monoclinic Ru2O5 (ruthenium oxide) in C2/c, #15 | r2SCAN+DMFT at 600 K | smaller of the magnetic-ion shares of the valence and conduction band edge states in DMFT, taken as 0 when no gap exists or a wide band sets it 0.00 %
orthorhombic Sr2CuF6 (strontium copper fluoride) in Cmce, #64, double counting: following, bands: r2scan, kelvin: 600 | r2SCAN+DMFT at 600 K | smaller of the magnetic-ion shares of the valence and conduction band edge states in DMFT, taken as 0 when no gap exists or a wide band sets it 79 %